Calculated properties

Crystal; Space group; Case; Method; Result; measured
rhombohedral Tl2InTaS2; R3m; (0001) face; r²SCAN+rVV10; E_surf 0.40 J/m2; -
orthorhombic BaSn5S6; Pmn2_1; (010) face; r²SCAN+rVV10; E_surf 0.30 J/m2; -
BPH4; Pmma; -; r²SCAN+rVV10; bulk modulus B0 19 GPa; -
rhombohedral SiO2; R-3c; -; HSE06; calculated VBM–CBM gap 7.59 eV; SiO2 (quartz, P3121): band gap 9.0 eV (approximate)